[B3LYP-D4/C-PCM with no outer waters] aqueous [Ti(C2H7O7P2)(OH)(H2O)3]²⁺, octahedral, singlet, ligand bound by 2 phosphoryl O, protonated at alcohol O and phosphoryl O ×3; ligand, in any protonation state: 1-hydroxyethane-1,1-diphosphonate: O–H bond length for the most positively charged H = 0.976 angstrom, zero-point energy = 545.5 kJ mol⁻¹, number of atoms directly bonded to the titanium atom = 6
[B3LYP-D4/C-PCM with no outer waters] aqueous [Pt(C6H5N3)(OH)(H2O)2]⁺ ion, square planar, singlet, ligand bound by 1 ring N, protonated at ring N; ligand, in any protonation state: benzotriazole: O–H bond length for the most positively charged H = 0.974 angstrom, zero-point energy = 454.8 kJ mol⁻¹, number of atoms directly bonded to the platinum atom = 4
[B3LYP-D4/C-PCM with no outer waters] [MoOF(OH)4]²⁻(aq), distorted octahedral, doublet: O–H bond length for the most positively charged H = 0.970 angstrom, zero-point energy = 144.9 kJ mol⁻¹, number of atoms directly bonded to the molybdenum atom = 6
[B3LYP-D4/C-PCM with no outer waters] [Cu(C7H3NO4)(H2O)2] in aqueous solution, square pyramidal, doublet, ligand bound by 2 carboxyl O and 1 ring N; ligand, in any protonation state: dipicolinate: O–H bond length for the most positively charged H = 0.972 angstrom, zero-point energy = 379.3 kJ mol⁻¹, number of atoms directly bonded to the copper atom = 5